Computed values

We ran MACE-MPA-0 (machine-learned potential) on Ag1 As2 In3 S2 (space group P-4m2, no. 115) (pressurized to 4.5 GPa) (remark: without LO-TO splitting) and found that its highest zone-center phonon frequency is 291 cm-1. When CdHg2Zn2Te5 (space group R3m) is calculated with SevenNet-0 (machine-learned potential) (remark: without LO-TO splitting), the highest zone-center phonon frequency is 156 cm-1.